DFT results

According to r²SCAN, interstitial F diffusion in HfO2 (Pca21) (path: the lowest for long-range travel along one line, charge -1) (remark: not checked against measurements) has an activation barrier for hopping of 0.82 eV, a migration volume ΔVm = ∂Em/∂P of 0.2 Å^3, a slope of migration energy vs. tensile biaxial strain in the (001) plane of 52 meV/% and a slope of the hopping barrier versus tensile strain for uniaxial loading along [100] of 19 meV/%.